Simulation summary

| compound | symmetry | functional | result |
|---|---|---|---|
| tetragonal Ni₄VZr₄P₄ | I4/m, #87 | r²SCAN | bulk modulus B0 187 GPa |
| monoclinic InSb₃Se₆ (102̄) | P2₁/m, #11 | r2SCAN+rVV10 | specific surface energy 0.29 J m-2 |